Relaxed structures from a DFT study of atomic O adsorbed on Co/Si-terminated CoSi(100) precovered with 3.4 CO per nm²

They can include metastable forms and reference structures, such as a clean host or a free molecule. Learned potentials proposed many of the starting structures, and made any amorphous part.

A slab (C4Co48O5Si48), relaxed in rev-vdW-DF2 with the first 48 atoms held:
105
Lattice="12.4992 0 0 -3.1248 9.3744 0 0 0 22.5" pbc="T T F"
Co 0 2.219 6
Co 6.25 2.219 6
Co 3.125 5.344 6
Co 9.374 5.344 6
Co 0 8.469 6
Co 6.25 8.469 6
Si 0.983 0 6.055
Si 7.232 0 6.055
Si 4.107 3.125 6.055
Si 10.357 3.125 6.055
Si 0.983 6.25 6.055
Si 7.232 6.25 6.055
Si 4.687 0.58 6.874
Si 10.937 0.58 6.874
Co 2.468 1.562 6.929
Co 8.718 1.562 6.929
Si 1.562 3.704 6.874
Si 7.812 3.704 6.874
Co -0.657 4.687 6.929
Co 5.593 4.687 6.929
Si -1.562 6.829 6.874
Si 4.687 6.829 6.874
Co 2.468 7.812 6.929
Co 8.718 7.812 6.929
Co 4.687 2.468 8.21
Co 10.937 2.468 8.21
Co 1.562 5.593 8.21
Co 7.812 5.593 8.21
Co -1.562 8.718 8.21
Co 4.687 8.718 8.21
Si 0.58 1.562 8.264
Si 6.829 1.562 8.264
Si 3.704 4.687 8.264
Si 9.954 4.687 8.264
Si 0.58 7.812 8.264
Si 6.829 7.812 8.264
Co 5.344 0 9.139
Co 11.594 0 9.139
Si 3.125 0.983 9.084
Si 9.374 0.983 9.084
Co 2.219 3.125 9.139
Co 8.469 3.125 9.139
Si 0 4.107 9.084
Si 6.25 4.107 9.084
Co -0.906 6.25 9.139
Co 5.344 6.25 9.139
Si 3.125 7.232 9.084
Si 9.374 7.232 9.084
Co 0.023 2.227 10.43
Co 6.267 2.21 10.405
Co 3.135 5.347 10.425
Co 9.381 5.352 10.423
Co 0.024 8.47 10.411
Co 6.259 8.468 10.422
Si 0.997 0.006 10.477
Si 7.234 0.002 10.498
Si 4.105 3.111 10.488
Si 10.362 3.142 10.49
Si 7.234 6.249 10.498
Si 0.987 6.256 10.493
Si 4.704 0.577 11.292
Si 10.944 0.57 11.287
Co 8.71 1.567 11.335
Si 1.569 3.69 11.319
Si 7.824 3.694 11.302
Co 5.608 4.647 11.296
Si -1.552 6.824 11.289
Si 4.701 6.809 11.301
Co 8.704 7.821 11.343
Co 2.483 1.542 11.373
Co -0.669 4.702 11.354
Co 2.468 7.819 11.358
Co 4.73 2.46 12.593
Co 10.982 2.454 12.587
Co 1.593 5.584 12.605
Co 7.85 5.574 12.627
Co -1.511 8.696 12.568
Co 4.74 8.708 12.615
Si 0.58 1.518 12.782
Si 3.706 4.654 12.789
Si 6.848 1.516 12.87
Si 9.977 4.623 12.877
Si 6.854 7.748 12.886
Si 0.597 7.752 12.867
Si 9.463 0.893 13.423
Si 6.314 4.025 13.43
Co 5.319 6.15 13.419
Si 9.451 7.154 13.426
Si 3.244 0.822 13.528
Si 0.058 4.061 13.496
Si 3.221 7.141 13.47
Co 2.246 9.266 13.545
Co 8.502 2.984 13.561
Co 2.161 3.128 13.556
Co -0.912 6.158 13.567
Co 8.499 9.257 13.553
O 2.492 1.68 14.711
C 5.485 0.042 15.289
C 11.727 0.003 15.303
C 8.572 3.123 15.309
C -0.799 6.306 15.314
O 11.802 0.107 16.449
O 5.569 0.168 16.433
O 8.628 3.231 16.457
O -0.719 6.426 16.459

A slab (C4Co48O5Si48), relaxed in rev-vdW-DF2 with the first 48 atoms held:
105
Lattice="12.4992 0 0 -3.1248 9.3744 0 0 0 22.5" pbc="T T F"
Co 0 2.219 6
Co 6.25 2.219 6
Co 3.125 5.344 6
Co 9.374 5.344 6
Co 0 8.469 6
Co 6.25 8.469 6
Si 0.983 0 6.055
Si 7.232 0 6.055
Si 4.107 3.125 6.055
Si 10.357 3.125 6.055
Si 0.983 6.25 6.055
Si 7.232 6.25 6.055
Si 4.687 0.58 6.874
Si 10.937 0.58 6.874
Co 2.468 1.562 6.929
Co 8.718 1.562 6.929
Si 1.562 3.704 6.874
Si 7.812 3.704 6.874
Co -0.657 4.687 6.929
Co 5.593 4.687 6.929
Si -1.562 6.829 6.874
Si 4.687 6.829 6.874
Co 2.468 7.812 6.929
Co 8.718 7.812 6.929
Co 4.687 2.468 8.21
Co 10.937 2.468 8.21
Co 1.562 5.593 8.21
Co 7.812 5.593 8.21
Co -1.562 8.718 8.21
Co 4.687 8.718 8.21
Si 0.58 1.562 8.264
Si 6.829 1.562 8.264
Si 3.704 4.687 8.264
Si 9.954 4.687 8.264
Si 0.58 7.812 8.264
Si 6.829 7.812 8.264
Co 5.344 0 9.139
Co 11.594 0 9.139
Si 3.125 0.983 9.084
Si 9.374 0.983 9.084
Co 2.219 3.125 9.139
Co 8.469 3.125 9.139
Si 0 4.107 9.084
Si 6.25 4.107 9.084
Co -0.906 6.25 9.139
Co 5.344 6.25 9.139
Si 3.125 7.232 9.084
Si 9.374 7.232 9.084
Co 0.027 2.236 10.428
Co 6.255 2.224 10.429
Co 3.129 5.333 10.422
Co 9.387 5.341 10.416
Co 0.035 8.476 10.447
Co 6.265 8.476 10.41
Si 0.991 0.017 10.464
Si 4.108 3.117 10.507
Si 10.37 3.137 10.484
Si 0.986 6.252 10.5
Si 7.233 6.251 10.48
Si 4.113 9.373 10.483
Si 4.724 0.558 11.342
Si 10.959 0.57 11.287
Co 2.499 1.534 11.324
Co 8.716 1.571 11.332
Si 1.576 3.704 11.311
Si 7.827 3.695 11.285
Co 5.586 4.689 11.347
Si -1.558 6.809 11.286
Si 4.698 6.812 11.291
Co 2.474 7.784 11.325
Co 8.685 7.814 11.319
Co -0.652 4.693 11.358
Co -1.585 8.693 12.522
Co 10.974 2.438 12.584
Co 4.729 2.463 12.649
Co 1.61 5.635 12.646
Co 7.854 5.562 12.589
Co 4.766 8.691 12.579
Si 6.883 1.527 12.819
Si 9.968 4.604 12.845
Si 0.602 1.518 12.868
Si 3.727 4.654 12.883
Si 6.863 7.741 12.851
Si 0.521 7.755 12.964
Si 9.461 0.881 13.422
Co 2.179 3.096 13.44
Si 6.332 4.008 13.441
Si 9.43 7.138 13.406
Si 3.249 7.164 13.445
Si 3.124 1.046 13.508
Si 0.085 4.017 13.472
Co 2.398 9.308 13.46
Co 8.505 2.989 13.565
Co -0.939 6.101 13.572
Co 5.396 6.117 13.557
Co 8.494 9.246 13.554
O 0.656 9.005 14.284
C 11.721 0.009 15.299
C 8.596 3.137 15.312
C -0.927 6.168 15.326
C 5.478 6.255 15.302
O 11.791 0.112 16.447
O 5.547 6.372 16.449
O 8.673 3.263 16.457
O -0.92 6.23 16.479

A slab (C4Co48O5Si48), relaxed in rev-vdW-DF2 with the first 48 atoms held:
105
Lattice="12.4992 0 0 -3.1248 9.3744 0 0 0 22.5" pbc="T T F"
Co 0 2.219 6
Co 6.25 2.219 6
Co 3.125 5.344 6
Co 9.374 5.344 6
Co 0 8.469 6
Co 6.25 8.469 6
Si 0.983 0 6.055
Si 7.232 0 6.055
Si 4.107 3.125 6.055
Si 10.357 3.125 6.055
Si 0.983 6.25 6.055
Si 7.232 6.25 6.055
Si 4.687 0.58 6.874
Si 10.937 0.58 6.874
Co 2.468 1.562 6.929
Co 8.718 1.562 6.929
Si 1.562 3.704 6.874
Si 7.812 3.704 6.874
Co -0.657 4.687 6.929
Co 5.593 4.687 6.929
Si -1.562 6.829 6.874
Si 4.687 6.829 6.874
Co 2.468 7.812 6.929
Co 8.718 7.812 6.929
Co 4.687 2.468 8.21
Co 10.937 2.468 8.21
Co 1.562 5.593 8.21
Co 7.812 5.593 8.21
Co -1.562 8.718 8.21
Co 4.687 8.718 8.21
Si 0.58 1.562 8.264
Si 6.829 1.562 8.264
Si 3.704 4.687 8.264
Si 9.954 4.687 8.264
Si 0.58 7.812 8.264
Si 6.829 7.812 8.264
Co 5.344 0 9.139
Co 11.594 0 9.139
Si 3.125 0.983 9.084
Si 9.374 0.983 9.084
Co 2.219 3.125 9.139
Co 8.469 3.125 9.139
Si 0 4.107 9.084
Si 6.25 4.107 9.084
Co -0.906 6.25 9.139
Co 5.344 6.25 9.139
Si 3.125 7.232 9.084
Si 9.374 7.232 9.084
Co 0.022 2.224 10.434
Co 6.27 2.225 10.409
Co 3.134 5.344 10.42
Co 9.387 5.334 10.412
Co 0.02 8.472 10.413
Co 6.264 8.475 10.422
Si 0.994 -0.001 10.485
Si 7.237 0.014 10.489
Si 4.109 3.118 10.493
Si 10.363 3.133 10.499
Si 7.236 6.249 10.484
Si 0.984 6.252 10.492
Si 4.703 0.578 11.294
Si 10.943 0.557 11.299
Si 1.575 3.686 11.319
Si 7.83 3.695 11.295
Co 5.586 4.692 11.34
Si -1.559 6.818 11.299
Si 4.702 6.821 11.29
Co 2.456 7.821 11.342
Co 8.729 7.779 11.289
Co 2.485 1.54 11.38
Co 8.713 1.566 11.353
Co -0.658 4.698 11.353
Co 4.734 2.454 12.592
Co 10.987 2.469 12.604
Co 1.611 5.584 12.609
Co 7.858 5.579 12.596
Co -1.514 8.697 12.586
Co 4.723 8.692 12.587
Si 0.584 1.518 12.794
Si 3.714 4.64 12.807
Si 6.855 1.5 12.866
Si 9.974 4.644 12.876
Si 0.597 7.749 12.867
Si 6.851 7.763 12.851
Si 6.328 4.008 13.428
Si 3.207 7.14 13.432
Si 9.435 7.189 13.434
Co 8.447 9.297 13.408
Si 3.245 0.812 13.54
Si 9.473 0.895 13.467
Si 0.072 4.059 13.496
Co 8.482 3.016 13.554
Co 2.178 3.131 13.558
Co -0.899 6.144 13.562
Co 5.365 6.119 13.561
Co 2.259 9.249 13.555
O 2.539 1.699 14.727
C 5.504 0.058 15.294
C 8.595 3.147 15.303
C -0.816 6.286 15.311
C 5.496 6.276 15.307
O 5.599 0.202 16.434
O 8.675 3.26 16.449
O 5.591 6.402 16.449
O -0.754 6.396 16.458

A slab (C4Co48O5Si48), relaxed in rev-vdW-DF2 with the first 48 atoms held:
105
Lattice="12.4992 0 0 -3.1248 9.3744 0 0 0 22.5" pbc="T T F"
Co 0 2.219 6
Co 6.25 2.219 6
Co 3.125 5.344 6
Co 9.374 5.344 6
Co 0 8.469 6
Co 6.25 8.469 6
Si 0.983 0 6.055
Si 7.232 0 6.055
Si 4.107 3.125 6.055
Si 10.357 3.125 6.055
Si 0.983 6.25 6.055
Si 7.232 6.25 6.055
Si 4.687 0.58 6.874
Si 10.937 0.58 6.874
Co 2.468 1.562 6.929
Co 8.718 1.562 6.929
Si 1.562 3.704 6.874
Si 7.812 3.704 6.874
Co -0.657 4.687 6.929
Co 5.593 4.687 6.929
Si -1.562 6.829 6.874
Si 4.687 6.829 6.874
Co 2.468 7.812 6.929
Co 8.718 7.812 6.929
Co 4.687 2.468 8.21
Co 10.937 2.468 8.21
Co 1.562 5.593 8.21
Co 7.812 5.593 8.21
Co -1.562 8.718 8.21
Co 4.687 8.718 8.21
Si 0.58 1.562 8.264
Si 6.829 1.562 8.264
Si 3.704 4.687 8.264
Si 9.954 4.687 8.264
Si 0.58 7.812 8.264
Si 6.829 7.812 8.264
Co 5.344 0 9.139
Co 11.594 0 9.139
Si 3.125 0.983 9.084
Si 9.374 0.983 9.084
Co 2.219 3.125 9.139
Co 8.469 3.125 9.139
Si 0 4.107 9.084
Si 6.25 4.107 9.084
Co -0.906 6.25 9.139
Co 5.344 6.25 9.139
Si 3.125 7.232 9.084
Si 9.374 7.232 9.084
Co 0.021 2.231 10.426
Co 6.261 2.22 10.425
Co 3.13 5.334 10.419
Co 9.387 5.327 10.41
Co 0.032 8.498 10.448
Co 6.27 8.477 10.417
Si 0.989 0.017 10.479
Si 7.242 0.001 10.484
Si 4.111 3.12 10.5
Si 10.367 3.128 10.492
Si 7.232 6.245 10.477
Si 0.983 6.264 10.494
Si 4.73 0.55 11.341
Si 10.957 0.558 11.298
Co 8.73 1.565 11.35
Si 1.58 3.717 11.303
Si 7.83 3.693 11.286
Co -0.655 4.699 11.343
Co 5.588 4.688 11.337
Si -1.562 6.809 11.297
Si 4.697 6.811 11.29
Co 2.469 7.781 11.324
Co 8.713 7.774 11.277
Co 2.466 1.581 11.377
Co -1.571 8.689 12.546
Co 4.731 2.449 12.624
Co 10.992 2.46 12.606
Co 1.607 5.617 12.628
Co 7.856 5.569 12.586
Co 4.754 8.687 12.572
Si 6.886 1.522 12.819
Si 0.603 1.508 12.892
Si 3.725 4.645 12.862
Si 9.961 4.628 12.851
Si 6.866 7.756 12.852
Si 0.53 7.747 13.018
Si 0.077 4.016 13.429
Si 6.327 4.01 13.431
Si 3.248 7.154 13.44
Si 9.416 7.174 13.42
Co 8.457 9.291 13.405
Si 9.485 0.884 13.467
Si 3.133 0.991 13.501
Co 2.395 9.3 13.461
Co 8.49 3.007 13.553
Co 2.231 3.051 13.598
Co -0.916 6.076 13.591
Co 5.389 6.115 13.55
O 0.687 9.011 14.349
C 8.578 3.125 15.305
C 2.315 3.249 15.339
C -0.956 6.126 15.343
C 5.501 6.267 15.294
O 5.58 6.38 16.44
O 8.647 3.234 16.452
O 2.381 3.41 16.481
O -0.979 6.167 16.496

A slab (C4Co48O5Si48), relaxed in rev-vdW-DF2 with the first 48 atoms held:
105
Lattice="12.4992 0 0 -3.1248 9.3744 0 0 0 22.5" pbc="T T F"
Co 0 2.219 6
Co 6.25 2.219 6
Co 3.125 5.344 6
Co 9.374 5.344 6
Co 0 8.469 6
Co 6.25 8.469 6
Si 0.983 0 6.055
Si 7.232 0 6.055
Si 4.107 3.125 6.055
Si 10.357 3.125 6.055
Si 0.983 6.25 6.055
Si 7.232 6.25 6.055
Si 4.687 0.58 6.874
Si 10.937 0.58 6.874
Co 2.468 1.562 6.929
Co 8.718 1.562 6.929
Si 1.562 3.704 6.874
Si 7.812 3.704 6.874
Co -0.657 4.687 6.929
Co 5.593 4.687 6.929
Si -1.562 6.829 6.874
Si 4.687 6.829 6.874
Co 2.468 7.812 6.929
Co 8.718 7.812 6.929
Co 4.687 2.468 8.21
Co 10.937 2.468 8.21
Co 1.562 5.593 8.21
Co 7.812 5.593 8.21
Co -1.562 8.718 8.21
Co 4.687 8.718 8.21
Si 0.58 1.562 8.264
Si 6.829 1.562 8.264
Si 3.704 4.687 8.264
Si 9.954 4.687 8.264
Si 0.58 7.812 8.264
Si 6.829 7.812 8.264
Co 5.344 0 9.139
Co 11.594 0 9.139
Si 3.125 0.983 9.084
Si 9.374 0.983 9.084
Co 2.219 3.125 9.139
Co 8.469 3.125 9.139
Si 0 4.107 9.084
Si 6.25 4.107 9.084
Co -0.906 6.25 9.139
Co 5.344 6.25 9.139
Si 3.125 7.232 9.084
Si 9.374 7.232 9.084
Co 0.018 2.23 10.436
Co 6.269 2.227 10.415
Co 3.136 5.344 10.421
Co 9.383 5.347 10.421
Co 0.022 8.471 10.409
Co 6.261 8.457 10.411
Si 0.993 0.007 10.477
Si 7.233 0.002 10.483
Si 4.108 3.123 10.497
Si 10.361 3.134 10.498
Si 7.235 6.249 10.499
Si 0.987 6.251 10.491
Si 4.703 0.58 11.291
Si 10.935 0.568 11.298
Co 8.728 1.528 11.29
Si 1.572 3.689 11.32
Si 7.824 3.686 11.303
Si -1.552 6.822 11.286
Si 4.704 6.818 11.292
Co 2.461 7.823 11.341
Co 8.707 7.819 11.335
Co 2.475 1.541 11.373
Co -0.662 4.702 11.363
Co 5.593 4.687 11.358
Co 4.716 2.451 12.592
Co 10.974 2.458 12.611
Co 1.609 5.585 12.609
Co 7.862 5.59 12.619
Co -1.51 8.693 12.565
Co 4.734 8.7 12.59
Si 0.573 1.508 12.791
Si 3.712 4.628 12.813
Si 6.851 1.519 12.857
Si 9.985 4.634 12.89
Si 0.599 7.759 12.856
Si 6.842 7.759 12.872
Si 9.432 0.926 13.431
Co 8.454 3.045 13.41
Si 3.201 7.145 13.43
Si 9.459 7.154 13.423
Si 3.249 0.823 13.529
Si 6.348 4.004 13.472
Si 0.063 4.058 13.503
Co 2.156 3.118 13.556
Co 5.344 6.129 13.561
Co -0.895 6.163 13.562
Co 8.495 9.238 13.552
Co 2.258 9.255 13.551
O 2.46 1.651 14.709
C 5.516 0.058 15.29
C 5.434 6.236 15.314
C -0.791 6.317 15.308
C 8.574 9.351 15.306
O 5.605 0.184 16.433
O 11.761 0.068 16.453
O 5.495 6.338 16.462
O -0.711 6.45 16.452
